wurtzite ZnS (#186)
functional: TASK
calculated E_gap: 3.92 eV
measured: band gap = 3.91 eV (2H, 2 K, gap at Gamma)

monoclinic IrAgCu3 (#8)
functional: HSE06
calculated E_gap: 0.00 eV

orthorhombic TaOsFeZn (#44)
functional: HISS
calculated E_gap: 0.00 eV

hexagonal MoN (#194), +0.75% uniaxial strain parallel to [0001]
functional: HSE12
calculated E_gap: 0.00 eV
measured: unstrained MoN (phase not stated): band gap = 0 eV (a metal, no gap)

GaAl3N3P (Amm2)
functional: AM05
calculated E_gap: 0.00 eV

triclinic AuBiW2O8 (#2)
functional: HSEsol
calculated E_gap: 2.97 eV

laitakarite (Bi4Se3) (R-3m)
functional: LDA
calculated E_gap: 0.00 eV

trigonal NaInS2 (#164)
functional: HSE06
calculated E_gap: 2.96 eV
measured: NaInS2 (R-3m): band gap = 2.3 eV

Zr8Co2NiPt (P422)
functional: AM05
calculated E_gap: 0.00 eV

tetragonal OBr2 (#141)
functional: optB86b-vdW
calculated E_gap: 0.20 eV

rhombohedral NiPtF6 (#148)
functional: TASK
calculated E_gap: 1.91 eV

Hf3MoC4 (Cmmm)
functional: SOGGA
calculated E_gap: 0.00 eV

CdAgPO4 (I-4)
functional: PBE0
calculated E_gap: 3.81 eV

tetragonal LiAg2SbS4 (#82), ε = +1% along [110], all other strain components zero
functional: mBJ
calculated E_gap: 1.68 eV

triclinic In5SnSb3Te (#1), ε = -3.6% along [010], all other strain components zero
functional: HSEsol
calculated E_gap: 0.25 eV

tetragonal Au5Pt3 (#123)
functional: HSE06
calculated E_gap: 0.00 eV